DFT results

HSE03 predicts that NbV$_2$Ga$_2$ (001) (space group C2/m) (thickness t = 4.8 Å) has a density of states within about 0.2 eV of the Fermi energy of 0.459 states/eV per atom, a near-E$_F$ spin polarization of -1.49 % and a largest on-site spin moment of 2.401 μB.